DFT results

Compound & Symmetry & System & Functional & Result \\
\hline
tetragonal Co$_{3}$Pt$_{2}$Ni$_{3}$ & P4mm & - & PBE & net magnetic moment 1.03 μB/atom \\
rhombohedral Cd$_{2}$SnGeO$_{6}$ & R3 & on the lattice of Zn2SnGeO6 & PBE & calculated smallest direct gap 1.309 eV \\
Bi2TiAlO6 & P4/mmm & - & AM05 & density of states within about 0.2 eV of the Fermi level 0.301 states/eV per atom \\
RuCoAl2 & P4/mmm & +2.25% shear strain between [110] and [001] & r2SCAN & mean distance to the nearest neighbour 2.481 Å; shortest distance from Co to its first shell of neighbours 2.466 Å; longest distance from Co to its first shell of neighbours 2.527 Å \\